Calculated properties

compound	symmetry	system	theory	remark	result
ordered Ga0.5Al1.5O3	Cm, monoclinic	temperature: 300, grain: 20	GGA-PBEsol	-	lattice thermal conductivity κl parallel to c at T = 300 K from Boltzmann transport calculations with the PBEsol functional 21.04 W/(m·K)
nickel metavanadate (NiV2O6)	C2/c, monoclinic	-	r2SCAN+U	-	bulk modulus 71 GPa
LiAgIn2Te4	I-4, tetragonal	-	HSE	-	theoretical direct gap Eg^dir 1.63 eV
Sr2BeAl	R3m, rhombohedral	-	LDA	-	magnetic moment per atom 0.0 μB/atom
Na3BaTa4O12	Im-3	-	r²SCAN	-	E_f -3.0 eV/atom
V5Si2N8	P-6m2, hexagonal	-	r²SCAN	-	average volume per atom 10 Å3/atom
Hf2Ta2O9	Amm2, orthorhombic	-	HSE	-	theoretical band-gap energy 4.3 eV
GaSbTe	Pnma, orthorhombic	-	rev-vdW-DF2	-	average volume per atom 30 Å3/atom
YGaSi	P-6m2	-	r²SCAN	-	E_f -0.7 eV/atom
ZnGaSnAs3	C2221, orthorhombic	temperature: 300	HSE	-	largest eigenvalue of the κl tensor at 300 K (HSE06 + BTE) 20.16 W/(m·K); average lattice thermal conductivity without isotope scattering at 300 K from the Boltzmann transport equation using HSE06 19.02 W/(m·K); 4-phonon scattering normalised by total scattering for heat-transporting modes at 300 K (phonon Boltzmann equation, HSE06 hybrid DFT) 9.0 %; cutoff MFP giving half of the total lattice thermal conductivity at 300 K by the BTE with the HSE06 hybrid functional 300.5 nm; κL along a at 300 K (HSE06, BTE) 18.80 W/(m·K); lattice thermal conductivity κb at 300 K from HSE06 BTE calculations 16.80 W/(m·K)
LiCa4GaAs4	Cm, monoclinic	-	r²SCAN	-	ρ_calc 3.69 g/cm^3; energy relative to competing phases 30 meV per atom; E_coh 3.60 eV/atom
AlSi8As	R3m, rhombohedral	-	r2SCAN+rVV10	-	E_f -0.1 eV/atom
cubic perovskite SrNbO3	-	-	r2SCAN, from the optical spectrum	-	intraband plasma energy ħω_p 4.81 eV
HgVO3	P-1	-	HSEsol	-	average volume per atom 15 Å3/atom
MnAl2CrN4	I-4, tetragonal	-	r²SCAN	-	modulus of rigidity (G) 88 GPa; E-modulus 228 GPa
ordered Hf0.5Ti0.5B2	P6/mmm, hexagonal	-	r²SCAN	-	electrical resistivity due to phonon scattering at 300 K along the least resistive direction 5.29 uOhm cm; ratio of the largest to the smallest principal resistivity 1.46; electrical resistivity due to phonon scattering at 77 K, calculated with Ziman's formula and the r2SCAN functional 0.31 uOhm cm; temperature coefficient of the phonon-limited resistivity at 300 K in r2SCAN 0.527 % per K; τ_Drude (300 K, r2SCAN) 48.1 fs; intraband plasma energy at the r2SCAN level 4.15 eV
(103) Pb2LaCu3O7 surface	Pmmm, orthorhombic	-	r²SCAN	-	work function Φ 4.9 eV
(111) PdZn3 surface	I4/mmm, tetragonal	-	r²SCAN	-	specific surface energy 1.3 J m-2
GaAl3S6	P1	gap: HSE06, wavelength: 193, period: 100, width: 30, height: 150	an index that was given by hand	with an index that was given by hand	wire grid polarizer contrast ratio at 193 nm 44.0 dB; TM transmittance of the wire-grid polarizer at 193 nm 27 %; film n at 193 nm 2.27; optical constant k of the film at 193 nm 1.12
CaAlBS4	Ama2, orthorhombic	-	r²SCAN	-	E_f -1.3 eV/atom
Zn3Se2Cl2	P-4m2, tetragonal	-	HSE	-	theoretical band-gap energy 3.2 eV
cubic aluminum antimonide	-	temperature: 100	r2SCAN+rVV10	-	lattice thermal conductivity along the most conductive direction at 100 K (BTE, r2SCAN) 226.29 W/(m·K); average lattice thermal conductivity κL at 100 K without isotope scattering (Boltzmann transport equation, r2SCAN) 263.21 W/(m·K); τ_4ph⁻¹/τ_tot⁻¹ for heat-carrying modes (r2SCAN-BTE, T = 100 K) 4.7 %; mean free path above which phonons carry half of the heat at 100 K (Boltzmann transport, r²SCAN) 1815.4 nm; phononic thermal conductivity κph parallel to the crystallographic a axis at 100 K from the BTE at the r2SCAN level 226.29 W/(m·K); κL along b at 100 K (r2SCAN, phonon BTE) 226.29 W/(m·K)
ZrNbC2	P-3m1, trigonal	-	r²SCAN	-	average volume per atom 12 Å3/atom
LiAlGe2As4	I-4, tetragonal	-	HSE	-	theoretical direct gap Eg^dir 1.49 eV
PbBi6O12	P-1, triclinic	-	r²SCAN	-	modulus of rigidity (G) 33 GPa; E-modulus 87 GPa
RbSnF3	Pnma	-	DD-r2SCANH with spin-orbit coupling	-	theoretical band-gap energy 6.3 eV
Cs2RbO	P-3m1	-	r²SCAN	-	difference in reflectivity between polarization directions at a wavelength of 633 nm 3 points
zinc-blende mercury telluride	-	temperature: 300	Boltzmann equation in the hybrid HSE06	-	average phonon linewidth as a percentage of frequency at 300 K from a BTE calculation at the HSE06 level 4.92 %; ratio of coherences' conductivity κC to total lattice thermal conductivity at 300 K (Boltzmann equation, HSE06) 2.96 %
CaPtBi	F-43m, cubic	-	r²SCAN	-	average volume per atom 26 Å3/atom
Cs2Sn2Te5	C2/c, monoclinic	-	HSE	-	theoretical direct gap Eg^dir 1.66 eV
GaSiPN4	R3, rhombohedral	-	r²SCAN	-	E_f -0.9 eV/atom
Hf2TaN2	R3m, rhombohedral	-	GGA-PBEsol	-	ρ_calc 14.46 g/cm^3; energy relative to competing phases 69 meV per atom; N(EF) 0.35 per eV per atom